Calculations on Sr2PdH4 in No. 139 (lattice parameters set to Ca2PdH4 values) with evGW0@r2SCAN yield a theoretical band gap of 1.29 eV. Calculations on Ru2Ga2Ge in P-3m1 with MACE-MPA-0 (machine-learned potential) yield a lowest optical phonon at the zone centre (negative if imaginary) of 96.80 cm⁻¹. Calculations on MnFe2PtPd2 in C2/m with DFT-LDA yield a density of states within about 0.2 eV of the Fermi level of 0.811 states/eV per atom, a spin polarisation near the Fermi level of -22.63 % and a largest spin moment on one atom of 3.457 μB. With LAK, we obtain for MgBi2N in No. 194 (remark: doubtful) a density of states within about 0.2 eV of the Fermi level of 0.372 states/eV per atom.